DFT results

HSE06 on r²SCAN geometries predicts that an O atom (neighbours Ga at 1.87 Å (which has 3 O), Zn at 1.91 Å (4 O), Zn at 1.96 Å (4 O); 2.74 Å from the defect) at an O vacancy holding one H (charge -1; as H on metal; the missing O was bonded to 2 Ga and 1 Zn; nearest metals Zn at 1.7 Å, Ga at 1.7 Å, Ga at 2.1 Å, Zn at 3.4 Å and Ga at 3.5 Å) in Ga-Zn-O in the amorphous phase (Ga:Zn at. ratio 1:1) (remark: such values missed their lab check; a learned potential made the glass; metals trap two of the electrons) has a quadrupole coupling C_Q of ¹⁷O of 5.04 MHz and a field-gradient asymmetry η of 0.41.